BaZn2As2, (101) film, about 8 Å thick (on the ordered crystal's own axes), with P for the outermost As
functional: DFT (PBEsol)
electron affinity: 3.83 eV

Mo2WC3 in P-6m2
functional: r2SCAN meta-GGA
density of states within about 0.4 eV of the Fermi level: 0.188 states/eV per atom

(11-20) YLa surface in P-6m2, 7.2 Å thick film
functional: DFT (PBEsol)
density of states within about 0.2 eV of the Fermi level: 1.645 states/eV per atom

VNb3O8 in C222
functional: DFT (PBEsol)
remark: doubtful: it includes the strain energy of another functional's geometry
energy of mixing from NbO2 and VO2 in the I41/amd structure: -0.353 meV/atom

(11-20) SiC surface in R3m, 4.6 Å thick film
functional: DFT (PBEsol)
work function: 5.08 eV
measured: SiC (phase not stated): work function 3.5 eV (thermionic emission)

delta-TiN
functional: SCAN
density of states within about 0.2 eV of the Fermi level: 0.410 states/eV per atom
mean Fermi velocity: 7.313 10⁵ m/s

(110) rocksalt PbSe surface, 13.1 Å thick film
functional: PET-MAD-S 1.6 (machine-learned potential)
surface energy: 0.31 J/m²

BiMg3Li4 in Im-3m
functional: r2SCAN meta-GGA
remark: doubtful: the cell and its end members may not have kept one structure
energy of mixing from LiBi and LiMg in the P4/mmm structure: -63.55 meV/atom

SnGeSi2O8 in P1
functional: DFT (PBE)
volume: 17.4 Å³ per atom

beta-NaS in P63/mmc, (11-20) surface, 9.0 Å film
functional: SevenNet-l3i5 (machine-learned potential)
surface energy: 0.35 J/m²

(110) cubic BN surface, 7.7 Å thick film
functional: DFT (PBEsol)
electron affinity: 4.27 eV
measured: BN (cubic, F-43m): electron affinity -0.3 eV

Sc2In2AlN5 in C2/m
functional: r2SCAN meta-GGA
hole mass (harmonic mean over directions): 0.722 m_e